First-principles data

r2SCAN predicts that the (010) facet of GaAl3PSb3 (Cm, monoclinic) (10.6 Å film) (remark: doubtful: it includes the strain energy of another functional's geometry) has a surface formation energy of 0.63 J/m².